formula	symmetry	case	theory	remark	ΔE_sub [eV]
orthorhombic Mg4STe3	Pmm2	Cl incorporated on the S sublattice (Cl_S), 1 in 4	MACE-MPA-0 (machine-learned potential)	doubtful	0.41
MnSe	Pmm2	Ag substituting for Mn (7-fold site), 1 in 12	r2SCAN	-	1.59